AlV5 (C2/m), molybdenum incorporated on the vanadium sublattice (site 1 of 3), 1 in every 20 substituted | DFT (PBEsol) | average DOS within approximately ±0.4 eV of the Fermi level 1.084 states/eV per atom
ZnCe2BaS5 (I4/mcm) | DFT (r2SCAN) | maximum local spin moment 0.963 μB